DFT results

According to RPBE on r2SCAN geometries, Ir diffusion by exchange with a vacancy in ZrC [Fm-3m] (occupying the C lattice site, associated with a missing C atom) (remark: the same calculation in r2SCAN missed its lab check) has a diffusion activation energy at constant vacancy concentration of 2.07 eV.